Computed values

Task: estimate the r2SCAN meta-GGA result for rhombohedral Ga₃AlN₄ in No. 160.
Answer: average volume per atom 11.1 Å³/atom